First-principles data

Calculations on a (001) film of HfZrCuSi4 (about 7 Å thick (on the ordered crystal's own axes), with Au for the outermost Cu) with PBEsol (remark: doubtful) yield a mean density of states in a window of roughly ±0.2 eV centred on EF of 0.567 states/eV per atom.